Simulation summary

According to HSE06-D3(BJ)//r²SCAN+rVV10 with a ωB97M-V cluster correction, the etch step (*O)Si(OH)3 + H2O(g) → *OH + Si(OH)4(g) (H2O breaking the last Si-O back bond; once the site has reacted with 1 H2O) on (0001)-oriented α-quartz (SiO$_2$) with 9.7 × 10¹⁴ geminal surface hydroxyls per cm² (computational cell spanning 1.44 nm² in the surface plane) (remark: r2SCAN+rVV10 missed its lab check on barriers; a higher saddle may lie on the way) has a forward barrier from the adsorbed state of 1.48 eV, a TS energy relative to isolated reactants of 0.84 eV and a transition-state energy relative to the adsorbed products of 1.17 eV.

At the RPBE//r²SCAN+rVV10 level, the etch step (*Si)SiH(OH)2 + HF(g) + H2O(g) → *SiH + H2O(g) + SiHF(OH)2(g) (HF breaking the last Si-Si back bond, with H2O as the proton's relay) on Si(111) with every top Si atom bearing a single H (simulation cell with a 1.15 nm² cross-section parallel to the surface) (remark: r2SCAN+rVV10 missed its lab check on barriers; a lower path may exist) shows an activation energy E$_a$, referenced to the adsorbed state of 2.05 eV, a transition state energy with respect to the separated reactants of 1.47 eV and an E$_{TS}$ − E$_{products}$(ads) of 2.90 eV.

At the HSE06-D3(BJ)//r²SCAN+rVV10 with a CCSD(T) cluster correction level, the reaction GeH4(g) → GeH3* + H* (dissociative adsorption; GeH3 goes to the Si atom and H to the Ge atom) at two bonded surface atoms (bare Si and bare Ge) on otherwise H-covered Si(110) (1.25 nm² cell) (remark: r2SCAN+rVV10 missed its lab check on barriers; a lower path may exist; one fragment hasn't reached its own site) shows an E$_a$ (relative to the adsorbed state) of 0.66 eV, an E$_{TS}$ relative to separated reactants of 0.33 eV and an energetic span of the reaction path (largest rise from any state to a later one) of 0.66 eV.